First-principles data

Pd3Au3Ag3In4Sn2 (R3)
functional: r2SCAN+SOC
remark: doubtful: it includes the strain energy of another functional's geometry
E_f: -0.22 eV per atom

At (Cmce), two-dimensional (2D) nanosheet, 1 monolayer
functional: HSE06+D3
conduction band minimum below the vacuum level: 4.70 eV

ZrSnO4 (C2/c), (001) facet, film 3.8 angstroms in thickness
functional: DFT (LDA)
remark: doubtful: it includes the strain energy of another functional's geometry
surface energy σ: 1.18 J/m2

PtZn3 (Pmmn), (100) surface, 4.4 Å film
functional: DFT (r2SCAN)
D(E) averaged from about 0.2 eV below to about 0.2 eV above E_F: 0.368 states/eV per atom

ZrMo3C2N2 (C2/m), (010) facet, film 7.4 angstroms in thickness
functional: r2SCAN+SOC
work function φ: 3.59 eV

YAlCO (P63mc), (11-20) facet, film 6.9 angstroms in thickness
functional: DFT (r2SCAN)
surface energy σ: 1.71 J/m2

Ta2AgF12 (P-1)
functional: r2SCAN+D3(BJ)
E_f: -3.00 eV per atom

NbVMo3 (Cmcm)
functional: DFT-PBEsol
E_f: -0.10 eV per atom

Cs2PtBi2 (Cmcm)
functional: hybrid DFT (HSE06)
computed band-gap energy: 0.96 eV

LaY2Ni4Zn2 (C2/m)
functional: hybrid DFT (HSE06)
D(E) averaged from about 0.2 eV below to about 0.2 eV above E_F: 0.520 states/eV per atom

monoclinic Ga2S3 (Cc), Ge substituting for Ga (site 2 of 2), 1 in 12
functional: PET-OMat-S+D3(BJ) (machine-learned potential)
substitution energy: 1.48 eV

CmPd3 (Pm-3m), neutral palladium-on-Cm substitution (Pd(Cm)), calculated in a cell of 32 atoms
functional: AM05
remark: doubtful
D(E) averaged from about 0.4 eV below to about 0.4 eV above E_F: 0.764 states/eV per atom

ZrSnSe4, sheet
functional: r2SCAN+rVV10
computed widest band gap in the vicinity of the Fermi level: 0.762 eV
computed occupied-unoccupied gap: 0.762 eV

MgTi5 (P-6m2)
functional: DFT-PBEsol
D(E) averaged from about 0.2 eV below to about 0.2 eV above E_F: 1.025 states/eV per atom

Cr3Rh4 (C2/m)
functional: DFT (r2SCAN)
lattice parameter along the a axis: 8.373 Å
unit-cell edge length b: 3.657 Å
unit-cell parameter c: 5.921 Å
ρ: 10.49 g/cm³
avg. NN distance r_NN: 2.509 Å
β (conventional cell): 97.62 degrees

VSCl (C2/m)
functional: rVV10
D(E) averaged from about 0.2 eV below to about 0.2 eV above E_F: 0.707 states/eV per atom
modulus of rigidity (Hill average): 17.52 GPa
Young's modulus (Voigt–Reuss–Hill average): 45.88 GPa
Poisson's ratio (Voigt–Reuss–Hill average): 0.309